Calculated properties

When an ordered monolayer of the thiol C11H22S (R-SH → RS* + H*, R = undec-10-enyl, H* on a surface anion) on Al2O3(0001) (α phase, clean surface) (5.11 molecules per nm², 1 per cell) is calculated with rev-vdW-DF2 (remark: this kind of calculation missed its lab check; such changes were mostly too negative), the WF shift vs. uncoated substrate (flat-band vacuum-level step) is 0.83 eV.
We ran rev-vdW-DF2 on an ordered monolayer of the carboxylic acid C13H23F3O2 (R-COOH → RCOO* + ½ H2, R = 12,12,12-trifluorododecyl) on clean Cu(111) (4.55 molecules per nm², 1 per cell) (remark: this kind of calculation missed its lab check; such changes were mostly too negative) and found that its work function shift relative to the uncoated surface is 0.29 eV.
We ran rev-vdW-DF2 on an ordered monolayer of the amine C6H7N (R-NH2 → RNH2*, R = phenyl) on bare monoclinic WO3(001) (1.84 molecules per nm², 1 per cell) (remark: this kind of calculation missed its lab check; such changes were mostly too negative) and found that its WF shift vs. uncoated substrate (flat-band vacuum-level step) is -1.06 eV.
When an ordered monolayer of the thiol C12H26S (R-SH → RS* + ½ H2, R = dodecyl) on bare Au(111) (5.49 molecules per nm², 2 per cell) is calculated with BEEF-vdW on rev-vdW-DF2 geometries (remark: this kind of calculation missed its lab check; without the metal adatoms that real thiolates bind; such changes were mostly too negative; without the herringbone reconstruction), the work function shift relative to the uncoated surface is -0.88 eV.
We ran r2SCAN+rVV10 on rev-vdW-DF2 geometries on an ordered monolayer of the amine C6H7N (R-NH2 → RNH2*, R = phenyl) on clean Mo(110) (3.58 molecules per nm², 1 per cell) (remark: this kind of calculation missed its lab check; such changes were mostly too negative) and found that its work function shift relative to the uncoated surface is -1.84 eV.
When an ordered monolayer of the phosphonic acid C10H6F17O3P (R-PO(OH)2 → RPO3* + H2, R = 1H,1H,2H,2H-perfluorodecyl) on clean Ru(0001) (2.65 molecules per nm², 1 per cell) is calculated with r2SCAN+rVV10 on rev-vdW-DF2 geometries (remark: this kind of calculation missed its lab check; such changes were mostly too negative), the work function shift relative to the uncoated surface is 0.76 eV.
We ran rev-vdW-DF2 on an ordered monolayer of the aminosilane C10H17NSi (O-H* + R-SiMe2(NMe2) → O-SiMe2R* + HNMe2, R = phenyl) on α-quartz SiO2(0001) with a surface concentration of geminal silanols of 9.7 × 10¹⁴ cm⁻² (2.44 molecules per nm², 2 per cell) (remark: this kind of calculation missed its lab check; such changes were mostly too negative) and found that its WF shift vs. uncoated substrate (flat-band vacuum-level step) is -1.00 eV.
When an ordered monolayer of the alkyne C10H18 (R-C≡CH → RCC* + ½ H2, R = octyl) on adsorbate-free TiN(100) (3.2 molecules per nm², 2 per cell) is calculated with optB88-vdW on rev-vdW-DF2 geometries (remark: this kind of calculation missed its lab check; such changes were mostly too negative; noisy by about 0.05 eV), the work function shift relative to the uncoated surface is 0.82 eV.